{"compound": "C4H7NO4 (solvent: water)", "system": "singlet, closed by a hydrogen bond from an acidic OH to another of its oxygens, protonated at amine N and carboxyl O; ligand, in any protonation state: L-aspartate", "method": "ωB97M-V/SMD//B3LYP-D4 with no outer waters", "HOMO level [eV]": -10.290, "orbital energy of the possibly diffuse LUMO [eV]": 0.918, "ΔG_solv (implicit solvent) [kJ/mol]": -193.2, "dipole moment [D]": 14.92}